Calculated properties

When Mg hopping between interstitial positions in ditungsten carbide [No. 162] is calculated with r2SCAN, the net Bader charge of the Mg atom in the transition state is 1.53 e, the local magnetic moment on Mg in the transition state is 0 Bohr magnetons, the defect relaxation volume in the saddle-point configuration is 15.8 Å^3, the shortest Mg-C interatomic distance at the saddle point is 2.20 angstrom and the shortest Mg-W interatomic distance at the saddle point is 2.35 angstrom.
When Mg on Al's site in IrAl [Pm-3m] is calculated with r2SCAN, the Bader charge on Mg is 1.64 e, the magnetic moment on the Mg atom is 0 Bohr magnetons, the relaxation volume is 1.2 Å^3, the shortest Mg-Ir interatomic distance is 2.64 angstrom and the shortest Mg-Al interatomic distance is 2.97 angstrom.